Calculated properties

amorphous InGaZnO$_{4}$ (a-InGaZnO$_{4}$), Ga atom (bonded to 4 O at 1.79 to 1.89 Å), sample 7, generated by quenching, no defect introduced | DFT-r2SCAN (remark: such values missed their lab check; a learned potential made the glass) | C_Q(⁷¹Ga): -17.9 MHz | η (EFG): 0.67
amorphous In-Ga-Zn oxide (In:Ga:Zn = 3:2:1), Ga atom (bonded to 4 O at 1.84 to 1.90 Å) (the lower in coupling of 2 such), defect-free, quenched sample 2 | DFT-r2SCAN (remark: such values missed their lab check; a learned potential made the glass) | C_Q(⁷¹Ga): 18.8 MHz | η (EFG): 0.55
amorphous Ga2O3, Ga atom (bonded to 5 O at 1.85 to 1.97 Å), defect-free, quenched sample 2 | HSE06 on r2SCAN geometries (remark: such values missed their lab check; a learned potential made the glass) | C_Q(⁷¹Ga): -5.6 MHz
amorphous 2:2:1 indium-gallium-zinc oxide, Ga atom (bonded to 5 O at 1.87 to 1.98 Å), sample 2, generated by quenching, no defect introduced | DFT-r2SCAN (remark: such values missed their lab check; a learned potential made the glass) | C_Q(⁷¹Ga): -5.5 MHz | η (EFG): 0.75